DSH gives NaBa2O6At (Fm-3m) (under uniaxial strain of -1.2% in the [001] direction) a computed VBM–CBM gap of 4.47 eV.
DFT (LDA) gives NiAuSn8 (C222) (biaxial ε_∥ = -3%, (001) plane) a N(E) within ~0.2 eV of E_F of 0.401 states/eV per atom.
SCAN predicts that HfMnCrO6 (P312) has a computed VBM–CBM gap of 0.00 eV.
DFT (r2SCAN) gives Co2PdSe4 (P-1) (P-1 order) a mass per unit volume of 7.271 g/cc, a ⟨d_NN⟩ of 2.354 angstrom, a lattice parameter a of 6.276 angstrom, a lattice parameter b of 6.765 angstrom and a length of lattice vector c of 6.988 angstrom.
hybrid DFT (HSE06) gives Ga2Al3PAs4 (Imm2) (same cell size and shape as In2Al3PAs4) a computed E_g^dir of 1.634 eV.
DFT-PBEsol gives CoNi2Sn8 (P-1) a heat of formation of -0.10 eV/atom.
DFT-PBEsol predicts that RhC6N6H3 (P-31m) has an elastic tensor component C13 of 74.87 GPa, an elastic tensor component C33 of 127.3 GPa, an elastic tensor component C44 of 76.20 GPa, a polycrystalline Poisson's ratio ν (Hill average) of 0.300, a longitudinal sound speed in the polycrystalline material of 6.486 km/s and a transverse wave speed c_T in a polycrystalline solid of 3.469 km/s.
DFT-PBEsol gives Pd4Au5 (C2/m) (remark: doubtful: two programs disagree under PBEsol) an optical constant k at λ = 589 nm of 3.560 and a refractive index n (λ = 193 nm) of 1.353.
PET-OMat-S (machine-learned potential) predicts that AgAl5 (P-3m1) has an elastic tensor component C44 of 28.83 GPa, a polycrystalline Poisson's ratio ν (Hill average) of 0.346, a longitudinal sound speed in the polycrystalline material of 5.247 km/s, a transverse wave speed c_T in a polycrystalline solid of 2.549 km/s and a Debye temperature from elastic constants of 334.2 K.
PET-OMAD-S (machine-learned potential) gives LiZnSeH (R-3m) an elastic tensor component C44 of 18.71 GPa, a polycrystalline Poisson's ratio ν (Hill average) of 0.273, a longitudinal sound speed in the polycrystalline material of 3.871 km/s, a transverse wave speed c_T in a polycrystalline solid of 2.164 km/s and a Debye temperature from elastic constants of 286.7 K.
PET-OMat-S (machine-learned potential) gives KCrSe2 (R-3m) an atomic volume of 24.0 Å³ per atom.
DFT (LDA) gives Ag2GeS2Te (Cmc2_1) (remark: doubtful: it includes the strain energy of another functional's geometry) a heat of formation of -0.14 eV/atom.